At the DFT-LDA level, antipolar orthorhombic (Pbca) ZrO2 with N on 1.56% of the anion sites and H on 1.56% of the anion sites (Zr₃₂O₆₂NH periodic cell, no epitaxial constraint, relaxed lattice) (remark: not checked against measurements) shows an energy relative to the polar Pca21 phase of -11.9 meV per formula unit. According to r2SCAN+rVV10, a zero-bias (short-circuit) capacitor with Rh(110) contacts on both sides of a P21/c Hf₀.₅Zr₀.₅O₂(001) layer (8 cation planes thick, ordered alloy, clamped to the polar phase's lattice, twofold axis a along the polar phase's long axis, fcc Rh strained to fit the film, abrupt single-domain model) (remark: not checked against measurements) has an out-of-plane zero-field polarization of the structure in the film's middle (counted from cubic fluorite) of 0.2 μC/cm², an electric displacement field in the film's middle of 0.3 μC/cm² and an out-of-plane strain in the film's middle (relative to the bulk at the same in-plane lattice) of 0.5 %. At the HSE06 on r2SCAN geometries level, an O atom (bonded to 2 Ga and 2 Zn; 3.68 Å from the defect) at interstitial H (charge -1; as a hydroxyl; nearest metals Ga at 2.4 Å, Zn at 2.5 Å, Zn at 2.5 Å, Ga at 2.8 Å and Ga at 3.0 Å) in amorphous ternary oxide containing gallium and zinc in a mole ratio of 1 to 1 (remark: such values missed their lab check; a learned potential made the glass; metals trap two of the electrons; the sign means little, as η is near 1) shows a quadrupole coupling C_Q of ¹⁷O of -3.69 MHz. At the RPBE//rev-vdW-DF2 level, the reaction SiH3CH3* → CH3* + SiH3* on Si-terminated tetragonal MoSi2(112) precovered with 3.6 (Cp) per nm² (slab cell with a surface area of 1.65 nm²) (remark: the barrier may be too high, as the path starts above the reactants' lowest state; the layer rearranges into a higher form than its reference, and a lower one may exist; the search may have missed a lower arrangement of the layer; the reactant is unbound in this method, so this means little) shows an activation barrier from the adsorbed reactant of 3.14 eV. According to PBEsol ΔSCF on r2SCAN+rVV10 geometries, an O atom (bonded to 2 Si of the surface) of reacted N2O (split into N2 (with no bond to the surface) and O (on Si)) on Si(110):H with a single H on every topmost Si atom (surface coverage 0.80 nm⁻²) (remark: other products may be lower) has a core-level O 1s binding energy (from the vacuum level of the adsorbate-free surface, calibrated to one measured line) of 536.00 eV. According to LAK ΔSCF on r2SCAN geometries, a Zn atom (neighbours O at 1.91, 1.97, 2.04 and 2.06 Å; nearest metal Zn at 2.89 Å; 3.25 Å from the defect) at interstitial H (charge +1; as a hydroxyl; nearest metals Zn at 2.4 Å, In at 2.6 Å, In at 2.8 Å, In at 2.9 Å and In at 3.0 Å) in amorphous ternary oxide containing indium and zinc in a mole ratio of 2 to 1 (remark: not checked against measurements; a learned potential made the glass; the structure isn't a minimum in HSE06; without the cell's charged background, about 0.2 eV higher per unit of positive charge) has a core-level Zn 2p binding-energy shift (relative to its element's mean in the defect-free film) of 0.57 eV. At the ωB97M-V/SMD//B3LYP-D4 with no outer waters level, the aqueous [Ge(C₂H₅NO₂)(OH)(H₂O)]⁺ ion (trigonal pyramidal, singlet, ligand bound by 1 carboxyl O, protonated at amine N; ligand, in any protonation state: glycinate) shows a Wiberg bond order from Ge to the ligand's carboxyl O of 0.51, a Wiberg bond order from Ge to hydroxide of 0.81 and a Wiberg bond order from Ge to water of 0.41. According to HSE06 ΔSCF on r2SCAN+rVV10 geometries, an F atom (in CF; bonded to C) of reacted CF2 (split into CF (on Al and O) and F (on Al)) on clean amorphous Al₂O₃ surface (surface coverage 0.90 nm⁻²) (remark: not checked against measurements; one small patch, and a learned potential made the glass; other products may be lower) has a core-level F 1s binding-energy shift (relative to F bonded to C in gaseous CF2) of -2.14 eV. At the HISS level, substitutional Hf on the Al site in AlN (aluminum nitride) (net spin moment: 0 μB for charge +1, 1 μB for charge 0) (remark: such values missed their lab check) shows a relaxation energy (charge +1, from the geometry of charge 0) of 1.17 eV, a Huang Rhys factor (charge +1, from the geometry of charge 0) of 25, an effective phonon energy (charge +1, along the +1/0 configuration coordinate) of 42 meV, a relaxation energy (charge 0, from the geometry of charge +1) of 0.84 eV, a Huang Rhys factor (charge 0, from the geometry of charge +1) of 18 and an effective phonon energy (charge 0, along the +1/0 configuration coordinate) of 40 meV. According to HSE06 hybrid DFT, a Ga antisite on the As site adjacent to substitutional Zn on the Ga site in GaAs (gallium arsenide) (charge 0, spin 1/2, about Cs symmetry, nucleus: As with 4 Ga at 2.45 to 2.46 Å, 4.02 Å from the atom with the most spin, mean of 2 alike) (remark: probably depends on the cell's size) has a net spin on the atom (in its Voronoi cell) of 0.062 electrons, a net s spin on the atom (in its PAW sphere) of 0.002 electrons, a net p spin on the atom (in its PAW sphere) of 0.035 electrons and a net d spin on the atom (in its PAW sphere) of 0.001 electrons. According to LAK on r2SCAN geometries, an H atom (of a hydroxyl; nearest O at 0.973 and 2.35 Å; its O has Ga at 1.94 Å (which has 5 O), Ga at 2.03 Å (6 O), Zn at 2.10 Å (4 O)) at interstitial H (charge +1; as a hydroxyl; nearest metals Ga at 2.5 Å, Zn at 2.6 Å, Zn at 2.7 Å, Ga at 2.8 Å and Zn at 3.0 Å) in amorphous ternary oxide containing gallium and zinc in a mole ratio of 1 to 2 (remark: such values missed their lab check, which had only other elements; a learned potential made the glass; includes a lasting rearrangement of the glass) has a quadrupole coupling C_Q of ²H of 0.274 MHz and a field-gradient asymmetry η of 0.05. According to ωB97M-V//ωB97X-D3(BJ), the O-transfer channel of the gas-phase Mo(CH₂CHCHCH₂)₂ + N₂O reaction leading to MoO(CH₂CHCHCH₂)₂ + N₂ has a Eckart tunneling factor at the highest transition state (100 °C, triplet path) of 1, a Eckart tunneling factor at the highest transition state (200 °C, triplet path) of 1, a Eckart tunneling factor at the highest transition state (300 °C, triplet path) of 1 and a Eckart tunneling factor at the highest transition state (400 °C, triplet path) of 1. According to DFT (PBEsol), a (111) superlattice of perovskite BaTiO3 and CaTiO3 (1 and 1 cation planes in turn, stress-free, space group R3, pseudocubic axes a ≤ b ≤ c, single domain at 0 K and fixed strain) (remark: the same calculation in r2SCAN+rVV10 missed its lab check; the cell is polar, so this may be a frozen ferroelectric's response) has a permittivity between fields of ±1 MV/cm (normal to the layers) of 60.8, a polarization induced by 1 MV/cm (normal to the layers, in the stiffer sense) of 5.13 μC/cm², an energy density stored at 1 MV/cm (normal to the layers, in the stiffer sense) of 2.56 J/cm³, a polarization induced by 1 MV/cm (normal to the layers, in the softer sense) of 5.45 μC/cm² and an energy density stored at 1 MV/cm (normal to the layers, in the softer sense) of 2.77 J/cm³. At the r2SCAN+rVV10 on rev-vdW-DF2 geometries level, an ordered monolayer of the phosphonic acid C4H11O3P (R-PO(OH)2 → RPO3* + H2, R = butyl) on pristine Rh(111) (molecular coverage 4.6 nm⁻², 2 per periodic cell) (remark: not checked against measurements) shows a reaction energy per molecule (from the uncoated surface and the gas, negative if favourable) of -1.29 eV and a work function of the uncoated surface of 5.25 eV. According to PBEsol ΔSCF on r2SCAN+rVV10 geometries, an N atom (bonded to C and W, and to Si of the surface) of intact adsorbed W(NtBu)2(NMe2)2 on clean (0001) surface of β-Si₃N₄ (surface coverage 0.67 nm⁻²) (remark: not checked against measurements; the surface is metastable, as it has a lower form; partly dissociated, with a bond stretched by over 18%; less sure, as electrons probably drifted into a level that the hole pulls down) has a core-level N 1s binding-energy shift (relative to N bonded to C and W in gaseous W(NtBu)2(NMe2)2) of 0.71 eV. At the r2SCAN on HSE06 geometries level, Ga on Zr's site next to N on O's site in monoclinic ZrO2 (P21/c) (charge +1, spin 1/2, on the O site with 3 Zr at a mean 2.09 Å, about C1 symmetry, nucleus: Zr with 7 O at 2.02 to 2.37 Å, 3.29 Å from the atom with the most spin) (remark: this charge is never the stable one) shows a quadrupole coupling eQVzz/h of ⁹¹Zr of 37.7 MHz and a net spin on the atom (in its Voronoi cell) of 0.009 electrons. At the r2SCAN on r2SCAN+rVV10 geometries level, a surface O atom (bonded to 3 Cu, and to Al of the adsorbate; 0.4 Å below the adsorbate-free surface's top heavy atom) beside reacted AlMe3 (split into CH3Al (on O), CH3 (on O) and CH3CuO (with CuO from the slab, with no bond to the surface)) on pristine Cu₂O(111) (surface coverage 0.81 nm⁻²) (remark: another termination may be more stable; the surface is metastable, as it has a lower form; includes a rearrangement of the slab; other products may be lower) shows a Bader charge of O (ground state) of -1.31 e and a Bader charge of O (with the core hole, counting its charge) of -0.84 e. At the r2SCAN meta-GGA level, Pt solute at the (101̄1)[12̄10] symmetrical tilt grain boundary in hcp Ru (1 solute atom per 0.66 nm²) (remark: not checked against measurements) shows a free-surface segregation energy from a substitutional site in bulk Ru (negative if bound) (solute at its most stable site on either fracture surface) of -0.85 eV. At the r2SCAN on HSE06 geometries level, substitutional N on the O site adjacent to substitutional N on the O site in cubic yttrium oxide (charge -1, spin 1/2, about C2 symmetry, nucleus: O with 4 Y at 2.28 to 2.32 Å, 4.59 Å from the atom with the most spin, mean of 2 alike) (remark: this charge is never the stable one; in a test radical the isotropic part was over 25% off the all-electron value) shows an isotropic ¹⁷O hyperfine coupling a of -4.79 MHz and an axial ¹⁷O hyperfine coupling b (A∥ = a + 2b) of -1.81 MHz. At the HSE06 hybrid DFT level, substitutional W on the Hf site adjacent to an O vacancy in HfZrO₄ (HZO) (#7) (polar orthorhombic phase, Hf and Zr in alternate (001) planes, charge -1, spin 1/2, on the O site with 1 Hf and 2 Zr at a mean 2.11 Å, about C1 symmetry, nucleus: O with 1 Hf at 2.06 Å, 1 W at 2.06 Å and 1 Zr at 2.26 Å, 2.06 Å from the atom with the most spin) (remark: this charge is never the stable one; the ground state is unsure) shows an isotropic ¹⁷O hyperfine coupling a of -2.00 MHz, an axial ¹⁷O hyperfine coupling b (A∥ = a + 2b) of -6.73 MHz, a net spin on the atom (in its Voronoi cell) of 0.058 electrons and a net p spin on the atom (in its PAW sphere) of 0.018 electrons. According to r2SCAN+rVV10, Ti-doped antipolar orthorhombic Pbca HfO₂ with 6.25% of the cation sites occupied by Ti (epitaxially strained to the (001) plane of the polar phase at +1% biaxial strain, in its own lowest-energy orientation, single Hf₃₀Ti₂O₆₄ SQS) has an effective coordination number of Ti of 6.3, a mean bond length of Ti of 2.048 Å, an effective coordination number of Hf of 6.8, a mean bond length of Hf of 2.138 Å, an effective coordination number of O of 3.4 and a mean bond length of O of 2.129 Å. At the HSE06 on r2SCAN geometries level, an O atom (bonded to 2 In, 1 Ga and 1 Zn; 3.97 Å from the defect) at an O vacancy holding two H (charge +2; as one H on metal and a hydroxyl; the missing O was bonded to 2 In, 1 Ga and 1 Zn; nearest metals In at 2.2 Å, Zn at 2.2 Å, In at 2.3 Å, Ga at 2.3 Å and In at 3.4 Å) in amorphous multicomponent oxide with In, Ga and Zn cations in a mole ratio of 5:1:3 (remark: such values missed their lab check; a learned potential made the glass) shows a quadrupole coupling C_Q of ¹⁷O of 3.50 MHz. At the harmonic transition-state theory on optB88-vdW//rev-vdW-DF2 level, the elementary step MoO₂I₂* → MoOI₂* + O* on NH-covered Mo(110) with 10.7 preadsorbed NH per nm² (slab cell with a surface area of 1.12 nm²) (remark: the same calculation in rev-vdW-DF2 missed its lab check on clean surfaces' barriers; the saddle has no imaginary mode on a rigid slab; the layer rearranges into a higher form than its reference, and a lower one may exist; may be too fast, as any rise to the separated fragments isn't counted) shows a log10 of the reaction probability per collision from the gas (300 °C, if the layer doesn't block it) of 0.0. According to LAK on r2SCAN geometries, BAs (space group F-43m) doped with 5.7×10²⁰ cm⁻³ O occupying 1.56% of the As sublattice (neutral dopants in a periodic supercell, undoped r2SCAN lattice parameters, C2v site symmetry, without SOC) (remark: not checked against measurements; another form is close in energy, and other methods may prefer it) has a theoretical mean energy of the minority-spin impurity band in the gap (above the valence band edge) of 1.47 eV, a theoretical bottom of the minority-spin impurity band in the gap (above the valence band edge) of 1.24 eV, a theoretical top of the minority-spin impurity band in the gap (above the valence band edge) of 1.59 eV, a filling of the minority-spin impurity band in the gap of 0.0 %, a share on O of the minority-spin impurity band in the gap of 5 % and a share on O's neighbors of the minority-spin impurity band in the gap of 40 %. At the rev-vdW-DF2 level, SiCl₄ on the Si-terminated (101̄2) surface of TaSi₂ precovered with 6.5 Br/nm² (slab cell with a surface area of 1.53 nm²) shows a longest Cl-Si bond length within the adsorbate of 2.04 Å. According to r2SCAN-D4//ωB97X-D3(BJ), the gas-phase addition RuOF4 + HBr → Ru(OH)BrF4 (remark: not checked against measurements; spin-contaminated; a far lower saddle may exist) has an activation enthalpy at 298 K (from separated reactants, singlet path) of 82.8 kJ/mol. At the PBEsol ΔSCF on HSE06 geometries level, a C atom (bonded to 1 H at 1.09 Å and 3 Si at 1.86 to 1.87 Å; bonded to the added H; 3.9 Å into the 4H-SiC from the interface at the Si face (0001) of 4H-SiC) at a Si vacancy with added 2 H (charge 0; 3.0 Å into the 4H-SiC from the interface at the Si face (0001) of 4H-SiC) in a stack of SiO₂ on the {0001} faces of 4H-SiC (remark: atoms' shifts narrowly missed their lab check; one small model of the interface) shows a core-level C 1s binding-energy shift (relative to the mean line inside the 4H-SiC without the defect) of -0.10 eV, an initial-state part of the C 1s shift (relative to the mean line inside the 4H-SiC without the defect) of -0.32 eV and a final-state (screening) part of the C 1s shift (relative to the mean line inside the 4H-SiC without the defect) of 0.22 eV. According to RPBE, diffusion of the pair of substitutional S and a vacancy on Ni sites along the (110) twin boundary in MnP-type NiSi (remark: not checked against measurements) has a segregation energy from the same defect in bulk NiSi (negative if bound) of -0.82 eV. According to TASK on r2SCAN geometries, anatase-phase TiO₂ (space group I41/amd) with 0.781% of the O atoms replaced by Cl (4.6×10²⁰ cm⁻³) (periodic neutral dopants, r2SCAN lattice of the undoped material, dopant site symmetry m, SOC not included) (remark: the same calculation in HSE06 missed its lab check; another form is close in energy, and other methods may prefer it) has an optical effective mass along c (undoped host with as many electrons in rigid bands) of 5.26 m_e and an optical effective mass perpendicular to c (undoped host with as many electrons in rigid bands) of 0.570 m_e. According to optB86b-vdW on r2SCAN geometries, Sn diffusing by the vacancy mechanism in RhAl (rhodium aluminide) (#221) (on the Al sublattice, in a pair with one Al vacancy) (remark: not checked against measurements; activation energies built on it missed their lab check) has a migration barrier (in all three dimensions) of 2.10 eV and a top of the highest hop in which the guest moves (above the lowest guest-vacancy pair) of 2.10 eV. At the LAK on r2SCAN geometries level, the metal atom (of those within 4 Å) whose 1s level changes most at interstitial H (charge +1) in amorphous ternary oxide containing indium and gallium in a mole ratio of 1 to 1 (remark: such values missed their lab check, which had only other elements; a learned potential made the glass; some sites include a lasting rearrangement of the glass) shows a size of the quadrupole coupling C_Q of ¹¹⁵In (mean over 19 sites where that is In) of 215 MHz, a size of the quadrupole coupling C_Q of ¹¹⁵In (lowest of 19 sites where that is In) of 67 MHz, a size of the quadrupole coupling C_Q of ¹¹⁵In (highest of 19 sites where that is In) of 338 MHz, a scatter (1σ) of the size of the quadrupole coupling C_Q of ¹¹⁵In (over 19 sites where that is In) of 75 MHz, a size of the quadrupole coupling C_Q of ¹¹⁵In (mean over the 13 sites where it's bonded to 5 O) of 227 MHz and a size of the quadrupole coupling C_Q of ¹¹⁵In (mean over the 5 sites where it's bonded to 6 O) of 166 MHz. At the PBEsol ΔSCF on r2SCAN+rVV10 geometries level, an O atom (in ClMoO2; bonded to Mo, and to 3 W of the surface) of reacted MoO2Cl2 (split into ClMoO2 (on W) and Cl (on W)) on p(2×1)-O/W(110) (0.5 ML, threefold hollow) (surface coverage 0.88 nm⁻²) (remark: its lab check passed, but had no case like this; other products may be lower) shows a core-level O 1s binding energy (from the Fermi level, calibrated to one measured line) of 531.02 eV.